First-principles data

At the DFT-r2SCAN level, Ba3Fe2F10 [I4/mmm] shows a magnetic moment of 0.00 μB per atom.
According to DFT-PBE, monoclinic SmTiO₃Cl [C2/m, No. 12] (remark: 4f moments left out) has a magnetic moment of 0.00 μB per atom.
According to r2SCAN+U, α-FeF₃ has a capacity on filling it with Li of 115 mAh/g and a mean voltage of filling it with Li of 3.30 V.
According to DFT-r2SCAN, MnZnGe2As4 [P2221] has a calculated least direct gap of 0.87 eV.
At the DFT-r2SCAN level, La2Cu9Al8 [R-3m] shows a formation energy of -0.36 eV per atom.
According to constrained RPA (on r2SCAN's bands without spin), orthorhombic LiFeF₄ [Cmmm, No. 65] (bands: r2scan) has a repulsion U in the frontier d bands by constrained RPA of 6.4 eV, a Hund's coupling J in the frontier d bands by constrained RPA of 0.55 eV, a ratio U/W of the frontier d bands by constrained RPA of 2.01 and a ratio of the cost of moving an electron between two ions to its orbitals' spread by hopping of 15.51.
At the r2SCAN+U level, spinel FeV₂O₄ shows a formation energy of -2.25 eV per atom.
At the r2SCAN+U+rVV10 level, Ba2Mn2O5 [Pbam] shows a calculated least direct gap of 1.83 eV.